DFT results

compound	space group	system	theory	remark	substitution energy [eV]
V₃Sn	P4/mmm	As substitutional on Sn, 1 out of 8	PET-MAD-S 1.6 (machine-learned potential)	-	-1.03
WMoS2Se2	Pmn21	Nb substituting for W, 1 in 4	HSE06	doubtful: it includes the strain energy of another functional's geometry	-0.80
W3Mo	C2/m	Ta substituting for Mo, 1 in 8	HSE06	-	-0.57
TiMoMn₄	F4̄3m	Sc substitutional on Ti, 1 out of 4	LDA	doubtful: it includes the strain energy of another functional's geometry	0.58